First-principles data

LAK on r²SCAN geometries predicts that an In atom (bonded to 5 O; 3.83 Å from the defect) at interstitial H (charge -1; as H on metal; nearest metals Ga at 1.6 Å, In at 2.9 Å, In at 3.1 Å, Zn at 3.2 Å and In at 3.3 Å) in amorphous mixed oxide of indium, gallium and zinc in the atomic proportions 10:1:1 (remark: such values missed their lab check, which had only other elements; a learned potential made the glass; the structure isn't a minimum in HSE06; usually not the lowest form at this charge; the sign means little, as η is near 1) has a C_Q (e²qQ/h) of ¹¹⁵In of -91 MHz.